First-principles data

formula; space group; method; lowest optical-branch frequency at the BZ center (negative for an imaginary mode) [cm-1]
GeSi3; P21/m; PBEsol; 64.59